DFT results

Within isotropic Eliashberg theory in PBEsol, Mo$_{2}$H$_{3}$ (#164) is found to have an isotropic Migdal–Eliashberg critical temperature of 0.5 K.
Within isotropic Eliashberg theory in PBEsol, SrGeN (#129) is found to have an isotropic Migdal–Eliashberg critical temperature of 2.0 K.